Simulation summary

La9Bi7O16Se8 [Amm2] by r2SCAN with the gap of HSE06, with independent particles → imaginary refractive index k of the film at 633 nm 0.00, film n at 633 nm 2.71
AgBiO6Ti2 [R3, rhombohedral] by r2SCAN with the gap of HSE06, with independent particles → imaginary refractive index k of the film at 633 nm 0.00, film n at 633 nm 2.48
Hg6O24PbSrTi8 [R-3, rhombohedral] by r2SCAN with the gap of HSE06, with independent particles → imaginary refractive index k of the film at 633 nm 0.00, film n at 633 nm 2.58